First-principles data

Crystal & Case & Theory & Remark & Formation energy (E$_{F}$ = E$_{g}$/2) [eV] & q minimizing the formation energy E$_{f}$(q) at E$_{F}$ = E$_{g}$/2 above the VBM [e] \\
\hline
2H-MoSe$_{2}$ & Gd-on-Mo substitution, μ$_{i}$ = μ$_{i}$(pure element) for every species & rev-vdW-DF2 with HSE06 band edges & the guest's 4f shell is frozen; not checked against measurements & 0.13 & -2 \\